First-principles data

According to GGA-PBEsol, the mercury aluminum oxide HgAl2O4 (P-42m, #111) has a density of 5.590 g/cm³, a mean distance to the nearest neighbour of 1.846 Å, a lattice constant a of 4.265 Å and a mean distance from the Hg site to its 4 nearest neighbours of 2.247 Å. At the OFR2 level, KNaSr2Cl6 (R3) (-2.4% biaxial strain in the (10-10) plane) (remark: doubtful) shows a hole mass (harmonic mean over directions) of 1.667 m_e.